Computed values

With GGA-PBEsol, we obtain for an anatase cell of 8 TiO$_2$ units in which magnesium replaces 1 of the titanium atoms and fluorine replaces 2 of the oxygen atoms (lowest-energy arrangement identified, unstressed, Cm, a ≤ b in the ideal anatase setting) (remark: the same calculation in PBEsol on the r2SCAN+rVV10 structure missed its lab check) an aa component of the electronic dielectric tensor of 6.03, an ion-clamped dielectric constant along b of 5.42 and a high-frequency relative permittivity parallel to the c axis of 5.36.
Calculations on a (110)-oriented SrTiO$_3$/BaZrO$_3$ perovskite superlattice (1 and 1 cation planes in turn, stress-free, space group Fmm2, pseudocubic axes a ≤ b) with PBEsol on r2SCAN+rVV10 geometries (remark: this method missed its lab check) yield an aa component of the electronic dielectric tensor of 5.33, an ion-clamped dielectric constant along b of 5.33 and a high-frequency relative permittivity parallel to the c axis of 4.94.
Calculations on (Sc, Cl) co-doped rutile TiO$_2$ with 1 Sc replacing Ti and 1 Cl replacing O in 8 formula units (energetically most favorable arrangement found, stress-free monoclinic cell (Cm), referred to ideal rutile axes with a ≤ b) with GGA-PBEsol (remark: the same calculation in PBEsol on the r2SCAN+rVV10 structure missed its lab check) yield an aa component of the electronic dielectric tensor of 6.34, an ion-clamped dielectric constant along b of 6.24 and a high-frequency relative permittivity parallel to the c axis of 7.23.
With LDA, we obtain for a perovskite SrTiO$_3$ supercell of 8 formula units with 1 Ti replaced by In and 1 H added interstitially (stress-free P1 cell, most stable ordering found, pseudocubic frame with a ≤ b ≤ c) (remark: the same calculation in PBEsol on the r2SCAN+rVV10 structure missed its lab check) an aa component of the electronic dielectric tensor of 5.78, an ion-clamped dielectric constant along b of 5.51 and a high-frequency relative permittivity parallel to the c axis of 5.58.
Calculations on perovskite-type SrHfO$_3$ ((111) epitaxial film at a biaxial misfit strain of +2%, P21/c phase, pseudocubic axes chosen so that a ≤ b ≤ c) with r2SCAN+rVV10 (remark: not checked against measurements; from finite fields, so perhaps 2-3% low) yield an aa component of the electronic dielectric tensor of 4.06, an ion-clamped dielectric constant along b of 4.06 and a high-frequency relative permittivity parallel to the c axis of 4.04.
Calculations on TiO$_2$ in its anatase form (+1% biaxially strained (112) film, C2/c structure, axes as in the parent anatase cell, taking a ≤ b) with GGA-PBEsol (remark: the same calculation in PBEsol on the r2SCAN+rVV10 structure missed its lab check) yield an aa component of the electronic dielectric tensor of 6.86, an ion-clamped dielectric constant along b of 6.86 and a high-frequency relative permittivity parallel to the c axis of 6.30.
With LDA, we obtain for perovskite SrTiO3 ((111) film clamped to the lattice of SrNbO3, space group Cc, pseudocubic axes a ≤ b ≤ c) (remark: the same calculation in PBEsol on the r2SCAN+rVV10 structure missed its lab check) an aa component of the electronic dielectric tensor of 5.87, an ion-clamped dielectric constant along b of 6.02 and a high-frequency relative permittivity parallel to the c axis of 6.05.
With GGA-PBEsol, we obtain for Al-doped rutile TiO$_2$ with 2 Al replacing Ti and 1 O vacancy per 8 formula units (lowest-energy arrangement considered, 0% biaxial epitaxial strain, (110) film, space group Cm, No. 8, ideal rutile axes ordered a ≤ b) (remark: the same calculation in PBEsol on the r2SCAN+rVV10 structure missed its lab check) an aa component of the electronic dielectric tensor of 5.51, an ion-clamped dielectric constant along b of 5.51 and a high-frequency relative permittivity parallel to the c axis of 6.46.
Calculations on perovskite-phase SrTiO$_3$ with Zn occupying 1 of the Sr sites in 4 formula units (stress-free, space group Pm, pseudocubic axes a ≤ b ≤ c) with r2SCAN+rVV10 (remark: not checked against measurements; from finite fields, so perhaps 2-3% low) yield an aa component of the electronic dielectric tensor of 5.52, an ion-clamped dielectric constant along b of 5.29 and a high-frequency relative permittivity parallel to the c axis of 4.87.
With GGA-PBEsol, we obtain for perovskite SrTiO$_3$:La,Li (1 La_Sr + 1 Li_Sr per 8 f.u.) (lowest arrangement found, stress-free, space group Amm2, pseudocubic axes a ≤ b ≤ c) (remark: the same calculation in PBEsol on the r2SCAN+rVV10 structure missed its lab check) an aa component of the electronic dielectric tensor of 6.07, an ion-clamped dielectric constant along b of 5.90 and a high-frequency relative permittivity parallel to the c axis of 5.90.
With LDA, we obtain for a (111)-oriented SrTiO$_3$/CaHfO$_3$ perovskite superlattice (2 and 2 cation planes in turn, stress-free, space group R3, pseudocubic axes a ≤ b ≤ c) (remark: the same calculation in PBEsol on the r2SCAN+rVV10 structure missed its lab check) an aa component of the electronic dielectric tensor of 5.08, an ion-clamped dielectric constant along b of 5.08 and a high-frequency relative permittivity parallel to the c axis of 5.08.
With PBEsol on r2SCAN+rVV10 geometries, we obtain for rutile TiO2 with 1 Y for Ti and 1 Cl for O in 8 formula units (lowest arrangement found, stress-free, space group Cm, the ideal rutile cell's axes a ≤ b) (remark: this method missed its lab check; its symmetry isn't settled) an aa component of the electronic dielectric tensor of 6.01, an ion-clamped dielectric constant along b of 6.01 and a high-frequency relative permittivity parallel to the c axis of 6.75.